First-principles data

| Compound | System | Theory | Remark | Packing density with the lower energy per molecule (2.29 vs. 4.58) [molecules/nm²] |
|---|---|---|---|---|
| bare monoclinic HfO2(-111) substrate | ordered monolayer of the carboxylic acid C12H25NO2 (R-COOH → RCOO* + H*, R = 11-aminoundecyl, H* on a surface anion) | r²SCAN+rVV10 on rev-vdW-DF2 geometries | this kind of calculation missed its lab check | 2.29 |